Calculated properties

Crystal, Space group, System, Functional, Strain energy [meV/atom], Mean in-plane normal stress in the tension-positive convention [GPa]
ZrNbMo2N4, No. 10, +0.75% equibiaxial strain in (001), PET-OMat-S (machine-learned potential), 1.902, 3.649